Formula; Space group; System; Functional; Result
Zr₃PtNiMnAl₃; P-6, No. 174; -; PBEsol+DMFT; computed E_gap 0.00 eV
TiIr₄Ge₃; I4/mmm, No. 139; -; GGA-PBEsol; electronic density of states near the Fermi level (within about 0.2 eV) 0.860 states/eV per atom
Co₆TiSi₄; P-6m2, No. 187; 8 GPa; GGA-PBEsol; electronic density of states near the Fermi level (within about 0.4 eV) 0.719 states/eV per atom
Y₂Co₅P₂; P4/mmm, No. 123; -; r²SCAN; atomic volume 13.9 Å3/atom